Al(CH3)2Cl adsorbed on the mixed aluminum/nickel-terminated (110) face of NiAl already covered with 3.2 PF3 species per square nanometer, 0.94 nm² cell by optB88-vdW//rev-vdW-DF2 (remark: the same calculation in rev-vdW-DF2 missed its lab check on clean surfaces; it may split as it lands) => adsorption energy (negative if bound) -0.94 eV, change in adsorption energy from the clean surface (positive if weaker) 0.28 eV
o-HfO2 in Pca2_1, pair made of a H interstitial defect and Ta substituting for Hf (H_i–Ta_Hf), charge -3, C1 symmetry, local vibrational mode: the 3rd highest of 3 by r2SCAN (remark: its lab check passed, but had no case like this; may lie within the host's longitudinal optical band) => harmonic wavenumber 798 cm-1
Si0.5Ge0.5(100)-(2×1), with one Cl on each dimer atom, etch step (*Ge)(*Si)SiCl2 + HCl(g) → (*Ge)SiCl3 + *SiH (HCl breaking the Si-Si back bond; once the site has reacted with 1 HCl), 1.22 nm² cell by rev-vdW-DF2//r²SCAN+rVV10 (remark: r2SCAN+rVV10 missed its lab check on barriers; includes the strain of a crowded layer; one random arrangement of the alloy; other bonds change too) => activation barrier (from the adsorbed state) 1.47 eV, transition-state energy (relative to the separated reactants) 1.31 eV, reverse barrier 1.99 eV, overall barrier (largest rise from any state to a later one) 1.47 eV
HCOOH* dissociation to HCOO* + H* on I/Mo(321) with 5.4 I atoms/nm², 1.11 nm² cell by r²SCAN+rVV10//rev-vdW-DF2 (remark: the same calculation in rev-vdW-DF2 missed its lab check on clean surfaces' barriers; the layer rearranges into a higher form than its reference, and a lower one may exist) => activation barrier from the adsorbed reactant 0.40 eV, reverse activation barrier from the separately adsorbed products 1.62 eV